First-principles data

Task: estimate the r2SCAN ΔSCF on r2SCAN+rVV10 geometries result for a C atom (in C5H2F6O2; bonded to 3 F and C; one of 2 alike) of reacted hexafluoroacetylacetone (enol) (turned into C6H5F6O2 (with CH3 from the slab, on Si)) on TMS-functionalized α-cristobalite SiO2(101) with 2.4 O-TMS and 2.4 OH per nm² (coverage 0.61 per nm²) (remark: its lab check passed, but had no case like this; one of several forms of this termination; other products may be lower).
Answer: C 1s XPS peak position on a binding-energy scale zeroed at the adsorbate-free surface's vacuum level and calibrated with one measured line 297.24 eV

Q: What does r2SCAN ΔSCF on r2SCAN+rVV10 geometries give for a C atom (in C4F5; bonded to 2 F and C, and to O of the surface) of reacted hexafluorobutadiene (split into C4F5 (on Hf and O) and F (on Hf)) on bare (-111) surface of monoclinic HfO2 (coverage 0.76 per nm²) (remark: its lab check passed, but had no case like this; other products may be lower)?
A: The C 1s XPS peak position on a binding-energy scale zeroed at the adsorbate-free surface's vacuum level and calibrated with one measured line is 296.57 eV.